Computed values

With r²SCAN+rVV10, we obtain for BrSbTe (space group No. 156) an energy above hull (E_hull) of 0.0 meV/atom, a cohesion energy of 2.65 eV atom⁻¹, a D_calc of 5.50 g/cm³ and a formation enthalpy with spin-orbit coupling of -0.383 eV atom⁻¹.